Calculated properties

We ran AM05 on Heusler LiPd₂Si and found that its volume per atom is 12.6 Å³ per atom.